Calculated properties

## 2H-WSe2 (P63/mmc), Nb on W's site next to a vacancy of Se
hybrid DFT (HSE06) results
binding energy (positive if they attract) (Fermi level at the valence band's top): 0.09 eV
binding energy (positive if they attract) (Fermi level at mid-gap): 0.09 eV
binding energy (positive if they attract) (Fermi level at the conduction band's bottom): -0.21 eV
binding energy (positive if they attract) (between neutral defects): 0.09 eV

## Co4Si (121) surface (I4/m), Co4Si-terminated, with Co4Si beneath
DFT (r2SCAN) results
moment within spheres of topmost atoms (Co): 1.79 μB

## lambda-neodymium borate (100) surface, BO3-terminated, with Nd beneath, from the bulk band edges
hybrid DFT (HSE06) results
remark: 4f levels left out
electron affinity: 0.8 eV

## 2H-WS2 (P63/mmc), interstitial N
hybrid DFT (HSE06) results
zero phonon line (electron capture at charge 0): 0.82 eV
relaxation energy (electron capture at charge 0): 0.12 eV
mean phonon energy (electron capture at charge 0): 45 meV
lower bound on the Huang Rhys factor (electron capture at charge 0): 2.7
classical barrier to nonradiative capture (electron capture at charge 0): 1.05 eV
emission peak if radiative (electron capture at charge 0): 0.70 eV

## TaVW (101) surface (Imma), terminated by a half layer of Ta, with V beneath
DFT (r2SCAN) results
work function: 3.8 eV

## RbNaO (100) surface (P4/nmm), RbNaO-terminated, with RbNaO beneath, from the bulk band edges
hybrid DFT (HSE06) results
ionization energy: 3.2 eV

## Ge3SeS2 (P21/m), point defect H_i, under the most favorable growth conditions for the defect
r2SCAN+rVV10 with HSE06 band edges results
formation energy with Fermi level at valence band top (charge +1): 1.06 eV
formation energy with Fermi level at valence band top (charge -1): 1.86 eV

## kyanite (Al2SiO5) (P-1), Al on Si's site, site 2i at 0.31 0.29 0.67, in the growth that favours it most
r2SCAN with HSE06 band edges results
remark: further charges may be stable
formation energy with Fermi level at valence band top (charge 0): 1.59 eV
formation energy with Fermi level at valence band top (charge -1): 3.56 eV